Simulation summary

[DFT (PBEsol)] ordered Cd₀.₈Hg₀.₂Te₀.₃S₀.₁Se₀.₆ (Pm): energy of mixing ΔE_mix (reference states: Cd₄HgS₂Se₃ and Cd₄HgTe₂Se₃, both in space group R3m) = 2.012 meV/atom